Computed values

## B impurity in strained Si(001) under As (ε = +3%, Δμ_As = −0.34 eV)
DFT-r2SCAN results
clearing potential: -0.896 eV
mean surface stress: 2.00 N/m
distance to a phase boundary: 0.49 eV
segregation energy: -0.186 eV